Computed values

[r2SCAN+rVV10] cubic ZnS(110) with a cubic OsSi(110) overlayer: work of separation = 1.14 J/m², shortest distance across = 2.09 Å, interface dipole = 0.771 eV
[r2SCAN+rVV10] I4/mmm SrO2(001) on P63/mmc MoTe2(0001): work of separation = 0.372 J/m², shortest distance across = 3.04 Å, interface dipole = -0.215 eV
[DFT (r2SCAN)] W on Ge(001): interface energy = 1.73 J/m²
[r2SCAN+rVV10] hexagonal Ru(0001) with a hexagonal WB2(0001) overlayer: work of separation = 5.97 J/m², shortest distance across = 2.50 Å, contact potential = -0.261 eV